Simulation summary

monoclinic HfO<sub>2</sub>, rhenium substitutional on hafnium (Re<sub>Hf</sub>), net spin 1 μB at charge +2 and 2 μB at charge +1
functional: r2SCAN
remark: the host also self-traps holes; such barriers missed their lab check, and real ones can be far lower
classical hole trapping barrier from configuration-coordinate potential energy curves, defect charge +1 before capture: 0.07 eV
Marcus activation energy for hole capture by the defect in charge state +1: 0.05 eV

beta-Si<sub>3</sub>N<sub>4</sub>, nitrogen on the silicon site (N<sub>Si</sub>), net spin 1 μB at charge 0 and 0 μB at charge -1, in a metastable form at charge -1
functional: r2SCAN
remark: from an extrapolated curve; such barriers missed their lab check, and real ones can be far lower
classical hole trapping barrier from configuration-coordinate potential energy curves, defect charge -1 before capture: 0.48 eV

diamond cubic Si (Fd-3m), iron interstitial (Fe<sub>i</sub>), net spin 3 μB at charge +1 and 2 μB at charge 0
functional: DD-r²SCAN
remark: this level is far from its measurements; from an extrapolated curve; such barriers missed their lab check, and real ones can be far lower
classical electron trapping barrier from configuration-coordinate potential energy curves, defect charge +1 before capture: 0.92 eV
classical hole trapping barrier from configuration-coordinate potential energy curves, defect charge 0 before capture: 0.48 eV